formula; system; method; remark; XPS chemical shift ΔEb of the O 1s level relative to its mean in the defect-free film [eV]
amorphous InGaZnO4 (cooled at 270 K/ps); "O atom (of a hydroxyl; neighbours Ga at 1.83 Å (which has 4 O); H at 0.969 Å; 0.97 Å from the defect) at interstitial H (charge -1; as a hydroxyl; nearest metals Ga at 2.3 Å, Ga at 2.8 Å, In at 3.3 Å, In at 3.3 Å and In at 3.6 Å)"; HSE06 ΔSCF on r²SCAN geometries; "a learned potential made the glass; metals trap two of the electrons, and in HSE06 such forms are almost never as stable as charge +1; without the cell's charged background, about 0.2 eV higher per unit of positive charge"; 0.66